Calculations on an O atom (bonded to 2 Ga and 1 Zn; 3.03 Å from the defect) at interstitial H (charge -1; as H on metal; nearest metals In at 1.7 Å, Ga at 2.8 Å, Ga at 3.5 Å and Zn at 3.7 Å) in reduced-density amorphous InGaZnO4 (ρ = 4.75 g cm⁻³) with LAK on r²SCAN geometries (remark: such values missed their lab check; a learned potential made the glass; usually not the lowest form at this charge) yield a nuclear quadrupole coupling constant C_Q of ¹⁷O of 5.51 MHz.